| crystal | symmetry | system | theory | result |
|---|---|---|---|---|
| Y3O4Br | P4/mmm, #123 | - | DFT-PBEsol | formation energy -3.30 eV/atom |
| ordered Mo0.5W0.5NbS2Se2 | Pmm2, #25 | - | HSE06+D3(BJ) | calculated band gap 0.00 eV |
| Cu8Ga | I4/mmm, #139 | - | DFT-r2SCAN | lowest optical phonon at the zone centre (negative if imaginary) 140.0 cm⁻¹ |
| CrAu2 | Fmmm | - | DFT (LDA) | formation energy 0.18 eV/atom |
| Ni6Ge2Si | P-62m, #189 | ε_biax = +2% in the (0001) plane | mTASK | density of states within about 0.2 eV of the Fermi level 0.326 states/eV per atom |
| vanadium aluminium carbide (V2AlC) | R-3m, #166 | - | rVV10 | volume 12.4 Å³/atom |
| Ti4CSb2P | P-3m1 | - | DFT-HSE06 | calculated band gap 0.00 eV |
| Sn3S5Te | P3m1, #156 | fixed Zr3S5Te cell | DFT-HSE06 | density of states within about 0.2 eV of the Fermi level 0.122 states/eV per atom |